tetragonal Zn4TeSe2S [P-42m]; PBEsol+D3(BJ); cell volume per atom 22 Å^3/atom
orthorhombic MnFePdNi2Pt3 [Amm2]; MACE-MPA-0 (machine-learned potential); cell volume per atom 14 Å^3/atom
In2TeSe [Cm]; PBE+D3(BJ); cell volume per atom 32 Å^3/atom
tetragonal Sr2HfRuO6 [I4/m]; MACE-MPA-0 (machine-learned potential); cell volume per atom 13 Å^3/atom
rhombohedral ZrTiTa12 [R-3]; GGA-PBEsol; cell volume per atom 18 Å^3/atom
tetragonal CsPbI2Cl [P4/mmm]; r²SCAN; cell volume per atom 46 Å^3/atom
orthorhombic Pb4SnSeTe4 [Imm2]; CHGNet 0.3.0 (machine-learned potential); cell volume per atom 34 Å^3/atom
monoclinic Zn3HgCd4Te8 [C2]; PET-OMat-S (machine-learned potential); cell volume per atom 34 Å^3/atom